When the first activated complex formed as NH₃ breaks the Si–N bond of Si(NH₂)₃–N(SiH₃)₂ (a cluster mimicking silicon nitride) in aqueous medium (3 further explicit waters, etchant at 1 mol/L, associative path; at this point: Si-O forms and H transfer) is calculated with B3LYP-D4/C-PCM, the Si-N distance (bond to the leaving group) is 1.731 Å, the magnitude of the imaginary frequency is 89 cm-1, the Si-O distance (forming bond) is 2.631 Å and the angle between the forming bond and the bond to the leaving group is 83 degrees.